First-principles data

Formula; Space group; Functional; Remark; Total magnetic moment per atom [μB per atom]
orthorhombic Ba4 Mn3 O10; Cmce, No. 64; DFT-r2SCAN; -; 0.00
triclinic Be8 Ca1 Cd15 O24; P1, No. 1; r2SCANh; -; 0.00
NdFe2Si2; I4/mmm; DFT-r2SCAN; 4f moments left out; 1.02
trigonal Cu1 Nb2 S4; P3m1, No. 156; r2SCAN+rVV10; -; 0.02